Simulation summary

| Compound | Symmetry | Method | Mean atomic volume [Å³ per atom] |
|---|---|---|---|
| TaW2GeSi5 | I4mm | r²SCAN | 14.0 |
| ScGa3H | Pm-3m | r²SCAN | 14.5 |
| Ti4Be2ZnB4 | Cmmm | PBEsol | 10.2 |
| Tl4BaTe7 | C2 | r2SCAN+rVV10 | 36.5 |